Computed values

- B3 magnesium monoxide (110) surface, 9.8 Å film: GGA-PBEsol (remark: doubtful: it includes the strain energy of another functional's geometry) γ_surf 1.38 J/m²; vs measured: MgO (phase not stated): surface energy = 1.2 J/m² (single crystal, effective cleavage initiation energy, approximate mean, precracked and tested at 77 K, double-cantilever beam cleavage)
- Ni1 Si3 Ti1 Zr1 (010) surface [Amm2, orthorhombic], 5.6 Å film: RPBE (remark: doubtful: it includes the strain energy of another functional's geometry) γ_surf 1.73 J/m²
- TiSi [Cmmm], (100) surface, 7.2 Å film: MACE-MPA-0 (machine-learned potential) γ_surf 1.78 J/m²
- γ-TiCu [P4/nmm], (110) surface, 4.4 Å film: MACE-MPA-0 (machine-learned potential) γ_surf 1.56 J/m²
- Cd2 Hg1 S2 Se1 (11-20) surface [P3m1, trigonal], 8.4 Å film: Stillinger-Weber (force field) γ_surf 0.77 J/m²
- tetragonal BaFe2As2 [I4/mmm], (101) surface, 3.7 Å film: GGA-PBE (remark: doubtful: it includes the strain energy of another functional's geometry) γ_surf 1.09 J/m²
- ordered Hf0.25Ti0.75 (110) surface [P4/mmm, tetragonal], 8.5 Å film: DFT-LDA (remark: doubtful: it includes the strain energy of another functional's geometry) γ_surf 1.98 J/m²
- As2 Ca1 Cd2 (11-20) surface [P-3m1, trigonal], 6.7 Å film: PET-MAD-S 1.6 (machine-learned potential) γ_surf 0.78 J/m²
- Hf1 Te8 W1 (100) surface [P422, tetragonal], 19.8 Å film: SevenNet-0 (machine-learned potential) γ_surf -0.02 J/m²
- Fe1 Ru1 (110) surface [P4/mmm, tetragonal], 5.4 Å film: GGA-PBEsol (remark: doubtful) γ_surf 3.53 J/m²
- Al1 Cu1 (001) surface [Pmmn, orthorhombic], 10.3 Å film: EAM (force field) γ_surf 1.19 J/m²
- Cu1 In2 Ir1 Sn2 (11-20) surface [R-3m, rhombohedral], 6.7 Å film: MACE-MPA-0 (machine-learned potential) γ_surf 0.64 J/m²
- hcp copper (10-11) surface, 9.8 Å film: SCAN (remark: doubtful: it includes the strain energy of another functional's geometry) γ_surf 1.67 J/m²; vs measured: Cu (Fm-3m): mean surface energy = 1.78 J/m²
- ordered Zr0.5Ti0.5Si (100) surface [Pmn2_1, orthorhombic], 5.6 Å film: DFT-LDA (remark: doubtful: it includes the strain energy of another functional's geometry) γ_surf 2.16 J/m²
- Ag2 Ga1 In1 Se4 (100) surface [I-4, tetragonal], 6.0 Å film: r²SCAN γ_surf 0.59 J/m²
- Ga2 N1 P1 (11-20) surface [P3m1, trigonal], 7.1 Å film: vdW-DF2 (remark: doubtful: it includes the strain energy of another functional's geometry) γ_surf 0.35 J/m²
- cotunnite-type calcium dihydride (010) surface, 7.1 Å film: MACE-MPA-0 (machine-learned potential) γ_surf 0.67 J/m²
- Ga1 O3 Sc1 (11-20) surface [R3c, rhombohedral], 10.3 Å film: GGA-PBEsol γ_surf 1.37 J/m²
- Ag1 Cu1 La2 Si2 (11-20) surface [P-6m2, hexagonal], 8.5 Å film: GGA-PBEsol γ_surf 1.32 J/m²
- ordered Sc0.6In0.4N (110) surface [I4/mmm, tetragonal], 9.1 Å film: DFT-LDA (remark: doubtful: it includes the strain energy of another functional's geometry) γ_surf 1.25 J/m²
- N3 Ta1 W2 (11-20) surface [P-6m2, hexagonal], 4.4 Å film: r2SCAN+SOC (remark: doubtful: it includes the strain energy of another functional's geometry) γ_surf 2.46 J/m²
- Al2 Ga1 In2 Sb5 (100) surface [Imm2, orthorhombic], 9.1 Å film: PET-MAD-S 1.6+D3(BJ) (machine-learned potential) γ_surf 0.66 J/m²
- pyrite-type palladium diselenide (010) surface, 9.4 Å film: GGA-PBEsol γ_surf 0.35 J/m²
- Cd1 N1 Sb1 Si1 (11-20) surface [P3m1, trigonal], 3.9 Å film: SevenNet-0 (machine-learned potential) γ_surf 0.26 J/m²